Computed values

With PBEsol on rescaled r2SCAN geometries, we obtain for the V_Ta–P complex in TaN (P-62m) (lowest in energy of the symmetry-distinct Ta sites) (remark: not checked against measurements; the small cell strains the interstitial, raising its energy; includes the vacancy's move to another kind of site) a base-10 logarithm of the number of vacancies per host atom needed to bind half of the phosphorus atoms at 100 °C of -56.9, a base-10 logarithm of the number of vacancies per host atom needed to bind half of the phosphorus atoms at 400 °C of -31.5 and a base-10 logarithm of the number of vacancies per host atom needed to bind half of the phosphorus atoms at 800 °C of -19.8.